First-principles data

Calculations on Mg lattice diffusion in face-centred cubic Cu with GGA-PBEsol (remark: the same calculation in r2SCAN missed its lab check) yield an E<sub>m</sub> of the substitutional Mg–Cu vacancy pair of 0.79 eV.